First-principles data

When manganese at the Σ13 (31-40)[0001] symmetric tilt boundary of hexagonal close-packed Ru (areal solute density 1/0.83 nm⁻²) is calculated with RPBE (remark: the same calculation in r2SCAN missed its lab check), the energy change on moving the solute from a substitutional site in bulk Ru to the most stable segregation site is -0.29 eV.

When Mo at the Ru(0001)/N-terminated WC-type TaN(0001) coincidence interface (one impurity atom per 1.01 nm², near-coincidence match of 16:13 surface cells, in-plane rotation 13.9°, misfit accommodated by straining TaN 2.2% and 2.2%) is calculated with r²SCAN (remark: not checked against measurements; an idealized interface, with no sites tried inside the TaN), the energy change on moving the solute from a substitutional site in bulk Ru to the most stable segregation site is -0.88 eV.

We ran r²SCAN on Nb at the coincidence interface of Ru(0001) with O-terminated α-quartz SiO2(0001) (substituting on the most compressed Ru site, one solute atom per 0.82 nm², matched at 13:4 surface cells, rotated by 13.9°, SiO2 strained by -0.9% and -0.9%) (remark: not checked against measurements; an idealized interface, with no sites tried inside the SiO2; may depend strongly on the coverage) and found that its segregation energy ΔE_seg from a bulk Ru substitutional site (negative if bound) is -1.86 eV.

We ran r²SCAN on fluorine at the coincidence-lattice interface between the (0001) face of Ru and the (001) face of TiN (one impurity atom per 1.01 nm², near-coincidence match of 16:11 surface cells, in-plane rotation 4.3°, misfit accommodated by straining TiN 3.1% and -0.2%) (remark: not checked against measurements; an idealized interface, with no sites tried inside the TiN) and found that its energy change on moving the solute from a substitutional site in bulk Ru to the most stable segregation site is -3.63 eV.

We ran GGA-PBEsol on tin at the coincidence interface joining Ru(0001) to bcc Ta(110) (one impurity atom per 0.76 nm², near-coincidence match of 6:5 surface cells, in-plane rotation 19.5°, misfit accommodated by straining the tantalum 0.2% and -1.8%) (remark: not checked against measurements; an idealized interface, with no sites tried inside the Ta) and found that its energy change on moving the solute from a substitutional site in bulk Ru to the most stable segregation site is -0.46 eV.

When Zn at the coincidence interface of Ru(0001) with two sheets of graphene (one solute atom per 0.82 nm², matched at 13:16 surface cells, rotated by 13.9°, graphene strained by -1% and -1%) is calculated with RPBE+D4 (remark: not checked against measurements; an idealized interface, with no sites tried inside the graphene; its dispersion energy is unsure; its electronic state is unsure), the energy change on moving the solute from a substitutional site in bulk Ru to the most stable segregation site is -1.35 eV.